compound	case	theory	remark	result
reaction MoH2Cp2* → MoH2(Cp)* + (Cp)* on Mo(110) precovered with 11.4 H per nm²	1.75 nm² of surface per periodic cell	harmonic transition-state theory on r2SCAN+rVV10//rev-vdW-DF2	the same calculation in rev-vdW-DF2 missed its lab check on clean surfaces' barriers; may be too fast, as any rise to the separated fragments isn't counted	log10 of the reaction probability per collision from the gas (300 °C, if the layer doesn't block it) 0.0
the reaction NH3* → NH2* + H* on Ir(111) precovered with 1.2 (EtCp) per nm²	1.61 nm² cell	harmonic transition-state theory on r2SCAN+rVV10//rev-vdW-DF2	the same calculation in rev-vdW-DF2 missed its lab check on clean surfaces' barriers; any barrier to entering the layer is left out	log10 of the reaction probability per collision from the gas (300 °C, if the layer doesn't block it) -2.9
cleavage of CO2* into CO* and O* on Ru(0001) with 5.9 CO per nm² preadsorbed	1.02 nm² of surface per periodic cell	harmonic transition-state theory on rev-vdW-DF2	this method missed its lab check on clean surfaces' barriers; any barrier to entering the layer is left out	log10 of the reaction probability per collision from the gas (300 °C, if the layer doesn't block it) -1.9
surface reaction AlH2F_ads → AlHF_ads + H_ads on single-crystal Rh(111)	-	harmonic transition-state theory on rev-vdW-DF2	this method missed its lab check on barriers	log10 of the reaction probability per collision from the gas (300 °C) 0.0
SiBr3N(CH3)2* → N(CH3)2* + SiBr3* on the Si-terminated (10-11) surface of hexagonal MoSi2	-	harmonic transition-state theory on RPBE//rev-vdW-DF2	a lower path, on which other bonds change too, may exist	log10 of the reaction probability per collision from the gas (300 °C) -23.1
reaction HCl* → Cl* + H* on Si-terminated C54-TiSi2(111) precovered with 10.3 Cl per nm²	1.36 nm² of surface per periodic cell	harmonic transition-state theory on RPBE//rev-vdW-DF2	the layer has a lower arrangement that the search missed; the surface itself rearranges; counts from the reactant's rearranged layer; may include a further rebuilding of the surface; the saddle is mainly another motion than the bond's breaking	log10 of the reaction probability per collision from the gas (300 °C, if the layer doesn't block it) -13.3